DFT results

At the HSE06-D3(BJ)//r²SCAN+rVV10 level, the etch step (*O)2SiF2 + H2O(g) → (*O)SiF2(OH) + *OH (H2O breaking the Si-O back bond) on α-quartz SiO₂(0001) with a geminal silanol density of 9.7 × 10^14 OH/cm² (periodic surface cell, 1.44 nm² in area) (remark: not checked against measurements) shows an adsorption energy before reaction (negative if bound) of -0.67 eV and a reaction energy (from the separated reactants to the product) of -0.23 eV. At the HSE06-D3(BJ)//r²SCAN+rVV10 with a CCSD(T) cluster correction level, the etch step (*Si)2GeCl2 + Cl2(g) → (*Si)GeCl3 + *SiCl (Cl2 breaking the Ge-Si back bond; once the site has reacted with 1 Cl2; Ge in place of the reacting Si atom) on Si(100)-(2×1):Cl with one Cl on each dimer atom (periodic surface cell, 1.18 nm² in area) (remark: not checked against measurements; includes the strain of a crowded layer) shows an adsorption energy before reaction (negative if bound) of -0.17 eV and a reaction energy (from the separated reactants to the product) of -2.24 eV. According to RPBE//r²SCAN+rVV10, the etch step (*GeH)(*Si)2SiF + HF(g) → (*Si)2SiF2 + *GeH2 (HF breaking the Si-Ge dimer bond) on (2×1)-reconstructed Si₀.₅Ge₀.₅(100) surface with each dimer atom terminated by one hydrogen atom (1.22 nm² surface cell, reaction at Si breaking its 2.46 Å bond, initial-state bond distances 1.62 Å (F), 2.35 Å (Si), 2.36 Å (Si) and 2.46 Å (Ge)) (remark: not checked against measurements; one random arrangement of the alloy) has an adsorption energy before reaction (negative if bound) of -0.05 eV and a reaction energy (from the separated reactants to the product) of -0.94 eV. At the r²SCAN+rVV10 level, the ligand transfer F* + Al(CH3)3 → CH3* + AlF(CH3)2, which hands CH3 to a top Hf atom (originally bonded to 5 F and 1 O) on non-crystalline HfO₂ with 6.7 F atoms per square nanometre (periodic surface cell, 1.19 nm² in area) (remark: not checked against measurements; one patch of a glass that a learned potential made; the surface is metastable, as it has a lower form) shows an adsorption energy before reaction (negative if bound) of -1.24 eV, a reaction energy (from the separated reactants to the separated products) of 0.17 eV, a reaction energy (from the separated reactants to the adsorbed products, before desorption) of -1.50 eV and a desorption energy of the gaseous product of 1.67 eV.